DFT results

Calculations on the copper (111) surface with a quarter of its top-layer atoms replaced by iridium with r2SCAN+rVV10 (remark: the added element's arrangement is assumed) yield a d-band centre of top-layer Cu relative to the Fermi level of -2.46 eV and a d-band centre of top-layer Ir relative to the Fermi level of -1.74 eV.